DFT results

HSE06+D3(BJ) predicts that a two-dimensional (2D) nanosheet of Ga4TeSeS2 (uniaxially strained by +1.5% along a shortest lattice vector) has a calculated energy gap of 2.45 eV.
HSE06 gives BiGaIn6 [P4/mmm] (biaxially strained by +3% in the (100) plane) a density of states within about 0.2 eV of the Fermi energy of 0.371 states/eV per atom.
ωB97X gives C2H6Br5SeTa [Cmc2_1] (lattice fixed to that of C2H6Cl5SeTa) a calculated energy gap of 7.50 eV.
HSE06 gives rocksalt InN [Fm-3m] a calculated minimum vertical band gap of 1.940 eV. As measured, InN (P63mc) has a band gap of 0.68 eV (300 K, direct).
HSE06+D3 predicts that C14H4Br10 [P-1] (at 2 GPa) has a calculated energy gap of 3.54 eV.
PBEsol+DMFT predicts that Y2Co6Al3B [P-6m2] (on the lattice of Y2Ir6Al3B) has a largest screened d-shell local moment in the paramagnetic phase of 0.383 μB, a largest instantaneous d-shell magnetic moment of 1.477 μB and a m*/m_band of 1.689.
PBEsol gives Cr5Ge3C [P63/mcm] (-3.6% uniaxial strain along [0001], other dimensions held) a density of states within about 0.4 eV of the Fermi energy of 1.050 states/eV per atom, a largest single-site spin moment (m_max) of 0.009 μB, a σ (uniaxial, tension positive) of -10.40 GPa and a spin polarization ratio near the Fermi energy of -0.61 %.
r2SCAN predicts that Ba2GaVO6 [Fm-3m] has a volume per atom of 12.3 Å^3/atom.
optB88-vdW gives C2H7N3O2 [P-1] (biaxially strained by -1.2% in the (010) plane) a calculated energy gap of 3.71 eV.
PET-OMat-S+D3(BJ) (machine-learned potential) gives CaVI4 [P2/m] (remark: without LO-TO splitting) a maximum zone-center phonon frequency (no LO-TO splitting) of 216 cm⁻¹.
PBEsol predicts that CuGeSiP3 [Cm] ((100)-plane biaxial strain: -2.25%, cell clamped out of plane) has a density of states within about 0.4 eV of the Fermi energy of 0.192 states/eV per atom, a strain-induced change in total energy of 13.62 meV per atom and a mean biaxial stress (tension positive) of -5.437 GPa.
MACE-MPA-0 (machine-learned potential) gives MoCo2Ti [I4/mmm] a volume per atom of 13.1 Å^3/atom.
r2SCAN gives Si2C3 [C2/m] (uniaxially strained by +1% along [100]) a conduction-band effective mass of 0.56 m₀.
mTASK gives CeAg3Sb2 [P-3m1] a largest single-site spin moment (m_max) of 0.995 μB.
HSE06 gives BaSr2Mg3O6 [C2] a volume per atom of 15.8 Å^3/atom.
PBEsol gives Pt5W [P4/mmm] (remark: without LO-TO splitting) a maximum zone-center phonon frequency (no LO-TO splitting) of 192 cm⁻¹.